Computed values

Formula	Theory	Remark	Result
isolated Ir atom adsorbed on the clean α-Al2O3(0001) surface	rev-vdW-DF2	the same calculation in r2SCAN+rVV10 missed its lab check on barriers; assumes that the spin changes freely along the path	hopping diffusion barrier in the easiest direction 0.626 eV
lone copper adatom on monolayer MoS2	HSE06//r²SCAN+rVV10	the same calculation in r2SCAN+rVV10 missed its lab check on barriers	hopping diffusion barrier in the easiest direction 0.236 eV
one Rh atom adsorbed on the (0001) face of Ru whose fcc hollows are saturated with H	r²SCAN+rVV10	this method missed its lab check on barriers; it has partly or wholly broken a bond of the surface	hopping diffusion barrier in the easiest direction 0.431 eV
one Mo adatom on the Ta(110) surface biaxially compressed by 3%	RPBE	not checked against measurements	hopping diffusion barrier in the easiest direction 0.559 eV
Co adatom on Co(1 ML)/Cu(100), pseudomorphic	RPBE	not checked against measurements; the added element's arrangement is assumed	hopping diffusion barrier in the easiest direction 0.698 eV; barrier for exchange with a surface atom 0.490 eV
single Ru_ad on Si(111) with all top-layer Si atoms singly Cl-terminated	DFT (PBEsol)	the same calculation in r2SCAN+rVV10 missed its lab check on barriers; the adatom is metastable, as it's lower once it enters or rearranges the surface; it may sink or react before it hops; it lies within the top layers, so is no ordinary adatom	hopping diffusion barrier in the easiest direction 1.206 eV
a single W adatom on two layers of pseudomorphic W on Mo(110)	RPBE	not checked against measurements; the added element's arrangement is assumed	hopping diffusion barrier in the easiest direction 0.903 eV
a single Ag adatom on two layers of pseudomorphic Ag on W(110)	r²SCAN+rVV10	not checked against measurements; a lower route may have been missed; probably depends on the cell's size; the added element's arrangement is assumed	hopping diffusion barrier in the easiest direction 0.251 eV
single Ru atom adsorbed on the Rh(111) surface at a biaxial tensile strain of 1.5%	DFT (PBEsol)	not checked against measurements; functionals disagree on its spin	hopping diffusion barrier in the easiest direction 0.343 eV
single Au adatom on clean tetragonal W2N(001) (β-Mo2N structure)	rev-vdW-DF2	the same calculation in r2SCAN+rVV10 missed its lab check on barriers; the surface is metastable, as it has a lower form	hopping diffusion barrier in the easiest direction 0.834 eV; hopping diffusion barrier in the second easiest direction 0.862 eV
H adatom on Ti(0001)	RPBE	the same calculation in r2SCAN+rVV10 missed its lab check on barriers	hopping diffusion barrier in the easiest direction 0.245 eV
lone Co adatom on Co(0001) precovered with 0.25 ML of I	RPBE	not checked against measurements; the added element's arrangement is assumed	hopping diffusion barrier in the easiest direction 0.330 eV
W adatom on Ir(111)	r²SCAN+rVV10	this method missed its lab check on barriers	hopping diffusion barrier in the easiest direction 0.668 eV
lone cobalt adatom on monolayer WS2	DFT (PBEsol)	the same calculation in r2SCAN+rVV10 missed its lab check on barriers	hopping diffusion barrier in the easiest direction 0.992 eV
single Cu adatom on bare α-quartz SiO2(0001), closed by siloxane bridges	DFT (PBEsol)	the same calculation in r2SCAN+rVV10 missed its lab check on barriers; the search for paths was incomplete	hopping diffusion barrier in the easiest direction 0.061 eV; hopping diffusion barrier in the second easiest direction 0.061 eV
Cu monomer on bare TiN(100)	r²SCAN+rVV10	this method missed its lab check on barriers; the program warned about an electronic state	hopping diffusion barrier in the easiest direction 0.046 eV
Ru monomer on bare ZrN(100)	RPBE	the same calculation in r2SCAN+rVV10 missed its lab check on barriers; the program warned about an electronic state	hopping diffusion barrier in the easiest direction 1.195 eV